Simulation summary

DFT (r2SCAN) predicts that As(P) (6-fold site) in orthorhombic Co₅LaP₃ (Cmcm) (1/12 substitution) has a density of states within about 0.4 eV of the Fermi energy of 0.664 states/eV per atom.

vdW-DF-cx predicts that tetragonal InTa₃ (P4/mmm) has a density of states within about 0.4 eV of the Fermi energy of 0.592 states/eV per atom.

hybrid DFT (HSE06) gives tetragonal Sn₄InPd₃La₂ (P-4m2) a density of states within about 0.4 eV of the Fermi energy of 0.323 states/eV per atom.

vdW-DF3-opt2 gives orthorhombic RhIr₂W (Amm2) a density of states within about 0.4 eV of the Fermi energy of 0.632 states/eV per atom.

DFT (LDA) gives tetragonal Ti₂Hf₂CN₃ (P4/mmm) a density of states within about 0.4 eV of the Fermi energy of 0.366 states/eV per atom.

DFT-PBEsol predicts that neutral V(Ir) in tetragonal IrTi₂Ge₂ (P4/mnc) (40-atom simulation cell) has a density of states within about 0.4 eV of the Fermi energy of 0.701 states/eV per atom.

DFT-PBEsol gives In(Au) in tetragonal Sn₃AuBa (I4mm) (1/5 substitution) a density of states within about 0.4 eV of the Fermi energy of 0.352 states/eV per atom.

r²SCAN+SOC gives neutral Te(Sb) in monoclinic SnAg₂SbTe₄ (P2/m) (32-atom simulation cell) a density of states within about 0.4 eV of the Fermi energy of 0.308 states/eV per atom.